Calculated properties

C₄H₄N₂O₂ (space group Pbca, No. 61) by r²SCAN+rVV10 => energy separation ΔE to the next valence band 0.00 eV
C₁₈H₁₃N₅ (space group P-1, No. 2) by r²SCAN+rVV10 => number of electrons in occupied 2p states per C atom 2.6, mean energy of the filled carbon 2p states measured from the valence band edge -5.74 eV, number of electrons in occupied 1s states per H atom 0.7, mean energy of the filled hydrogen 1s states measured from the valence band edge -6.03 eV, number of electrons in occupied 2p states per N atom 3.4, mean energy of the filled nitrogen 2p states measured from the valence band edge -4.62 eV
Er₂CoSi₂ (space group C2/m, No. 12) by r2SCAN meta-GGA => average atomic basin volume of erbium from Bader analysis 16.2 Å3, average atomic basin volume of cobalt from Bader analysis 15.6 Å3, average atomic basin volume of silicon from Bader analysis 21.5 Å3
BaPdIrO₆ (space group P312, No. 149) by r2SCAN meta-GGA => number of electrons in occupied 5p states per Ba atom 5.9, mean energy of the filled barium 5p states measured from the valence band edge -11.06 eV, number of electrons in occupied 4d states per Pd atom 7.8, mean energy of the filled palladium 4d states measured from the valence band edge -4.08 eV, number of electrons in occupied 5d states per Ir atom 6.1, mean energy of the filled iridium 5d states measured from the valence band edge -4.92 eV